Simulation summary

compound	symmetry	theory	result
monoclinic ZnMnF$_{4}$	C2/c, no. 15	r²SCAN+U	Mn quadrupolar coupling magnitude 45.8 MHz; position of the highest-frequency peak in the manganese NQR spectrum 12.9 MHz
monoclinic HfVSe$_{4}$	C2/m, no. 12	r²SCAN+rVV10	V quadrupolar coupling magnitude 3.47 MHz; position of the highest-frequency peak in the vanadium NQR spectrum 0.689 MHz
LiTlZrCl6	P-31c	r²SCAN+rVV10	Cl quadrupolar coupling magnitude 11.2 MHz; position of the highest-frequency peak in the chlorine NQR spectrum 5.69 MHz
tetragonal Sc$_{2}$RuGa	P4/mmm, no. 123	r²SCAN	Ru quadrupolar coupling magnitude 68.9 MHz; position of the highest-frequency peak in the ruthenium NQR spectrum 20.7 MHz; electric field gradient V$_{zz}$ at Ga -1.15 ×10²¹ V/m²; electric field gradient asymmetry η at the gallium nucleus 0.00; Ga quadrupolar coupling magnitude 4.76 MHz; position of the highest-frequency peak in the gallium NQR spectrum 2.38 MHz
LaScIr	P4/nmm	r²SCAN	Sc quadrupolar coupling magnitude 7.98 MHz; position of the highest-frequency peak in the scandium NQR spectrum 1.71 MHz
ScNb2Co9	R-3m	r²SCAN	Nb quadrupolar coupling magnitude 48.9 MHz; position of the highest-frequency peak in the niobium NQR spectrum 8.15 MHz
monoclinic BaSr$_{2}$CdBr$_{8}$	P2/m, no. 10	r²SCAN+rVV10	Sr quadrupolar coupling magnitude 14.1 MHz; position of the highest-frequency peak in the strontium NQR spectrum 2.33 MHz; electric field gradient V$_{zz}$ at Cd 2.47 ×10²¹ V/m²; electric field gradient asymmetry η at the cadmium nucleus 0.01
monoclinic VNi$_{2}$Rh$_{6}$	C2/m, no. 12	r²SCAN	Ni quadrupolar coupling magnitude 2.52 MHz; position of the highest-frequency peak in the nickel NQR spectrum 1.33 MHz
orthorhombic La$_{2}$CuScTe$_{5}$	Cmc2$_{1}$, no. 36	r²SCAN+rVV10	Sc quadrupolar coupling magnitude 8.11 MHz; position of the highest-frequency peak in the scandium NQR spectrum 1.72 MHz
orthorhombic MgGaF$_{5}$	Immm, no. 71	r²SCAN	Ga quadrupolar coupling magnitude 4.84 MHz; position of the highest-frequency peak in the gallium NQR spectrum 2.42 MHz
rhombohedral Cu$_{6}$Au$_{12}$Ge	R$\bar{3}$, no. 148	r²SCAN	Ge quadrupolar coupling magnitude 7.39 MHz; position of the highest-frequency peak in the germanium NQR spectrum 1.23 MHz
K3OBr	P4/mbm	r²SCAN+rVV10	Br quadrupolar coupling magnitude 3.27 MHz; position of the highest-frequency peak in the bromine NQR spectrum 1.75 MHz